First-principles data

[r2SCAN meta-GGA] ordered W₀.₈Mo₀.₂(100) surface (space group I4/m, #87), 7.0 Å thick film: density of states within about 0.2 eV of the Fermi level = 0.869 states/eV per atom
[r2SCAN meta-GGA] Ca3 Ir4 Sn4(100) surface (space group I4̄3m, #217), 8.0 Å thick film: work function = 4.35 eV
[DFT (PBEsol)] Fe2 Pd3 Pt3 (space group Fmmm, #69) (remark: not the ground state): density = 14.91 g/cm³, mean distance to the nearest neighbour = 2.710 Å, lattice constant a = 7.651 Å, lattice constant b = 7.681 Å, lattice constant c = 7.702 Å, mean distance from Pd to its 12 nearest neighbours = 2.715 Å
[HSE06 hybrid DFT] Au1 Ba2 Ca1(112̄0) surface (space group R3m, #160), 6.7 Å thick film: density of states within about 0.2 eV of the Fermi level = 1.018 states/eV per atom
[HISS] Ca1 Cu2 P2 Sr1(112̄0) surface (space group P3̄m1, #164), 6.0 Å thick film: calculated smallest direct gap = 1.378 eV
[HSE06 hybrid DFT] Al1 Rb1 S2 (space group Ama2, #40): volume = 32.5 Å³/atom
[MACE-MPA-0 (machine-learned potential)] Ag1 Cu1 Ge1 Hg1 Se4 (space group I4̄, #82), In substitutional on Hg, 1/4 substitution: substitution energy = -0.53 eV
[optB88-vdW] Ba3 Ca1 O6 Sr2 (space group P6̄2m, #189): hole mass (harmonic mean over directions) = 0.876 m_e
[r²SCAN+SOC] Ga1 Pt1 V1(110) surface (space group I4mm, #107), 9.8 Å thick film: density of states within about 0.2 eV of the Fermi level = 0.683 states/eV per atom
[BEEF-vdW] ordered Hf₁.₅Zr₀.₅C (space group R3̄m, #166), Nb substitutional on Hf, 1/12 substitution: density of states within about 0.4 eV of the Fermi level = 0.562 states/eV per atom
[r2SCAN meta-GGA] WAl3 (space group Pmm2), Ta substituting for W, 1 in 8: lattice constant a = 2.765 Å, lattice constant b = 4.585 Å, lattice constant c = 4.828 Å, mean distance from the doped site to its 12 nearest neighbours = 2.805 Å, change in volume per atom = 0.791 %
[DFT (PBEsol)] Al2 Ga1 La1 O6 (space group P1̄, #2): elastic Debye temperature = 525.8 K
[PET-OMat-S (machine-learned potential)] LaPdNiSb2 (space group P4/nmm), (100) surface, 9.1 Å film: surface energy = 0.74 J/m2
[DFT (PBEsol)] In3 Mg12 Pt1 (space group P4/mmm, #123), neutral In vacancy (site 1 of 2), 32-atom supercell, referenced to the pure elements: defect formation energy = 1.37 eV
[HISS+SOC] Ba4Bi2S (space group C2/m): calculated band gap = 0.60 eV
[DFT (PBEsol)] F1 O4 Rb1 S1 (space group P1̄, #2), P substitutional on O (site 4 of 4), 1/16 substitution: net spin moment of the cell = 1 μB, largest spin moment on one atom = 0.206 μB
[EAM (force field)] Ti4MoCo3 (space group P4/mmm): shear modulus (Hill average) = 47.73 GPa, Young's modulus (Hill average) = 128.2 GPa, elastic constant C11 = 162.6 GPa, elastic constant C12 = 122.3 GPa, elastic constant C13 = 123.2 GPa, elastic constant C33 = 158.7 GPa
[r2SCAN meta-GGA] Co4Ni (space group Immm), (001) surface, 18.3 Å film: density of states within about 0.2 eV of the Fermi level = 0.888 states/eV per atom, spin polarisation near the Fermi level = -71.33 %, largest spin moment on one atom = 1.978 μB
[r2SCAN meta-GGA] As1 Nb1 P1 Ta1 (space group P1, #1): density of states within about 0.4 eV of the Fermi level = 0.199 states/eV per atom
[r2SCAN meta-GGA] Ag2 Al2 Se3 Te1 (space group Fmm2, #42): bulk modulus = 55 GPa
[DD-r²SCANH] Ag1 P1 Sr1 (space group P6₃/mmc, #194): calculated widest gap near the Fermi level = 1.067 eV, calculated gap between filled and empty levels = 1.067 eV
[HSE06 hybrid DFT] Cs1 Te2 Ti1(001) surface (space group C2/c, #15), 5.9 Å thick film: ionization energy = 5.47 eV
[DFT (PBEsol)] SrSc2FeO6 (space group R-3), Ru substituting for Fe, 1 in 4 (remark: doubtful: two programs disagree under PBEsol): density of states within about 0.4 eV of the Fermi level = 0.416 states/eV per atom, net spin moment of the cell = 13.99 μB, largest spin moment on one atom = 2.951 μB
[HSE06 hybrid DFT] Au2 Rh1 Sc1 (space group P4/mmm, #123): density of states within about 0.4 eV of the Fermi level = 0.136 states/eV per atom
[r2SCAN meta-GGA] AgCoF4 (space group Cmmm), (010) surface, 14.5 Å film (remark: not the ground state): surface energy = 0.22 J/m2
[r²SCAN+D3(BJ)+SOC] Br6 Fr2 Pd1(111) surface (space group Fm3̄m, #225), 18.6 Å thick film: ionization energy = 6.22 eV
[r²SCAN+rVV10] As1 Br6 Cs2 Na1 (space group Fm3̄m, #225), neutral interstitial Na, 30-atom supercell, referenced to the pure elements (remark: doubtful: it includes the strain energy of another functional's geometry): defect formation energy = -0.26 eV
[r2SCAN meta-GGA] TaMoN (space group P4/nmm): lattice constant a = 3.077 Å, lattice constant c = 7.812 Å, density = 13.06 g/cm³, mean distance to the nearest neighbour = 2.192 Å, shortest distance between two atoms = 2.186 Å; vs expt.: a = 3.081, c = 7.8 Å (Z phase, filled θ-CuTi type)
[PET-OMat-S (machine-learned potential)] Ni4 Pt5 (space group I4/mmm, #139): bulk modulus = 216 GPa
[HSE06 hybrid DFT] Ca1 La5 S8 (space group I4̄, #82), Gd substitutional on La (site 1 of 2), 1/10 substitution: spin polarisation near the Fermi level = -0.01 %, net spin moment of the cell = 7.102 μB, largest spin moment on one atom = 7.263 μB
[r2SCAN meta-GGA] alpha-strontium monouranate(112̄0) surface, 5.8 Å thick film: ionization energy = 4.86 eV
[AM05] ordered HgSe₀.₂Te₀.₈ (space group Cm, #8), Cd substitutional on Hg (site 5 of 5), 1/15 substitution (remark: doubtful: it includes the strain energy of another functional's geometry): substitution energy = -0.43 eV